Pd3Au3In2 in Pmmm, -1.5% uniaxial strain along [001] / TASK / optical reflectivity at a wavelength of 589 nm 61.28 % / refractive index n (λ = 589 nm) 2.374 / extinction coefficient at 589 nm 3.625 / refractive index n (λ = 193 nm) 1.445 / extinction coefficient at 193 nm 1.727
TaCrIr6 in P4/mmm / EV93 / optical reflectivity at a wavelength of 589 nm 61.53 % / extinction coefficient at 589 nm 4.062 / refractive index n (λ = 193 nm) 1.049 / extinction coefficient at 193 nm 2.216
Cu$_8$Al in C2/m / r2SCAN / optical reflectivity at a wavelength of 589 nm 76.65 % / refractive index n (λ = 589 nm) 0.833 / extinction coefficient at 589 nm 3.304 / refractive index n (λ = 193 nm) 1.197 / extinction coefficient at 193 nm 1.754
Ti$_3$FeRh$_2$ in P4/mmm / PBEsol / optical reflectivity at a wavelength of 589 nm 54.40 % / extinction coefficient at 589 nm 3.211 / refractive index n (λ = 193 nm) 0.827
Ta$_5$MoSi$_2$ in P$\bar{4}$m2 / mBEEF / optical reflectivity at a wavelength of 589 nm 56.00 % / refractive index n (λ = 589 nm) 3.918 / extinction coefficient at 589 nm 3.381 / refractive index n (λ = 193 nm) 1.882 / extinction coefficient at 193 nm 2.720
PtNi3Ge2 in P4mm / mBEEF / optical reflectivity at a wavelength of 589 nm 52.76 % / refractive index n (λ = 589 nm) 3.172 / extinction coefficient at 589 nm 3.074 / refractive index n (λ = 193 nm) 1.644 / extinction coefficient at 193 nm 2.027
Sc$_4$FePt in P4/mmm / BEEF-vdW / optical reflectivity at a wavelength of 589 nm 48.31 % / refractive index n (λ = 589 nm) 2.449 / extinction coefficient at 589 nm 2.656 / refractive index n (λ = 193 nm) 0.951 / extinction coefficient at 193 nm 1.967
TaRu in P4/mmm, -1% biaxial strain in the (100) plane / r2SCAN / optical reflectivity at a wavelength of 589 nm 48.74 % / refractive index n (λ = 589 nm) 3.888 / extinction coefficient at 589 nm 2.539 / refractive index n (λ = 193 nm) 1.604 / extinction coefficient at 193 nm 3.366
Ti$_6$Al$_2$O in P$\bar{3}$m1, at 9 GPa / WC / optical reflectivity at a wavelength of 589 nm 55.70 % / refractive index n (λ = 589 nm) 3.233 / extinction coefficient at 589 nm 3.358 / refractive index n (λ = 193 nm) 1.472 / extinction coefficient at 193 nm 1.934
TaNbPd in P4/nmm / PBEsol / optical reflectivity at a wavelength of 589 nm 58.90 % / refractive index n (λ = 589 nm) 3.842 / extinction coefficient at 589 nm 3.735 / refractive index n (λ = 193 nm) 1.152 / extinction coefficient at 193 nm 2.736
TaP in I4$_1$md, +3% biaxial strain in the (100) plane / LDA / optical reflectivity at a wavelength of 589 nm 46.72 % / refractive index n (λ = 589 nm) 3.905 / extinction coefficient at 589 nm 2.293 / refractive index n (λ = 193 nm) 2.450 / extinction coefficient at 193 nm 2.578
Mg$_2$SiO$_4$ in P$\bar{3}$m1, -2.25% uniaxial strain along [1-100] / HSE06+BSE / optical reflectivity at a wavelength of 589 nm 7.152 % / refractive index n (λ = 589 nm) 1.730; vs lab value: unstrained Mg2SiO4 (forsterite): refractive index = 1.65 (approximate mean index)
InAl$_4$N$_2$P$_3$ in I$\bar{4}$m2, on the lattice of GaAl4N2P3 / r2SCAN / optical reflectivity at a wavelength of 589 nm 24.60 % / refractive index n (λ = 589 nm) 2.955 / extinction coefficient at 589 nm 0.183 / refractive index n (λ = 193 nm) 2.227 / extinction coefficient at 193 nm 2.375
MgVO$_3$ in Cmcm, -2% biaxial strain in the (010) plane / PBEsol / optical reflectivity at a wavelength of 589 nm 8.823 % / refractive index n (λ = 589 nm) 1.792 / extinction coefficient at 589 nm 0.258 / refractive index n (λ = 193 nm) 2.046 / extinction coefficient at 193 nm 1.089
Sr$_2$Pd$_2$GeSi in P4mm / vdW-DF2 / optical reflectivity at a wavelength of 589 nm 51.86 % / refractive index n (λ = 589 nm) 1.592 / extinction coefficient at 589 nm 2.551 / refractive index n (λ = 193 nm) 1.395 / extinction coefficient at 193 nm 1.478
CePtSi in I4$_1$md, at 4.5 GPa / PBEsol / optical reflectivity at a wavelength of 589 nm 56.64 % / refractive index n (λ = 589 nm) 2.435 / extinction coefficient at 589 nm 3.266 / refractive index n (λ = 193 nm) 1.559 / extinction coefficient at 193 nm 2.025